Calculated properties

| Compound | Symmetry | Theory | Unit-cell edge length a [angstrom] | Length of lattice vector c [angstrom] |
|---|---|---|---|---|
| tetragonal ScHfCu | I4mm, #107 | DFT-r2SCAN | 3.174 | 11.29 |